Computed values

formula	case	theory	remark	result
inward migration of P at Si-terminated C49-TiSi2(021)	axes a < c < b, 1.2 P atoms/nm², from its most stable site on the surface to that up to 2.37 Å deep	r2SCAN+rVV10 on rescaled rev-vdW-DF2 geometries	not checked against measurements; the real surface would probably be partly covered by its own adatoms; the saddle leads to a state with a displaced host atom	energy barrier for the entire pathway, neglecting zero-point vibrational energy 3.99 eV
Si(111) capped by a monolayer of H, one on each topmost Si	etch step (*Si)SiBr3 + Br(g) → *Si• + SiBr4(g) (Br• breaking the last Si-Si back bond; once the site has reacted with 2 HBr), 1.15 nm² supercell	r2SCAN+rVV10	not checked against measurements; the path was followed in a higher electronic state; without the halogen atom's spin-orbit coupling	ΔE from separated reactants to adsorbed products, prior to desorption -2.54 eV
bare Al(111)	ordered monolayer of the phosphonic acid C6H7O3P (R-PO(OH)2 → RPO3* + H2, R = phenyl), 3.63 molecules per nm², 1 per cell	r2SCAN+rVV10 on rev-vdW-DF2 geometries	not checked against measurements; a thicker slab binds a little more weakly	energy change per molecule on reaction of the gas with the uncoated surface (negative if energy is released) -3.64 eV
(-111) facet of monoclinic HfO2, bare before replacement of O by 2 Cl at 5.3 nm⁻²	recoil ejection of HfCl3 from the surface, single trajectory, 1.694 eV kick to the whole HfCl3 group along the outward normal (3 Hf-Cl surface bonds, Hf 1.59 Å below the topmost atom), 1.31 nm² cell at 0 K, fragment taken as the kicked atoms with the ligands they carried, less any lost on the way	r2SCAN molecular dynamics	may be off, as the trajectory didn't conserve energy well	height gained by the departing fragment at t = 53.04 fs 0.52 Å; height gained by the departing fragment at t = 155.04 fs 1.01 Å; height gained by the departing fragment at t = 371.03 fs 1.50 Å; height gained by the departing fragment at t = 572.03 fs 2.01 Å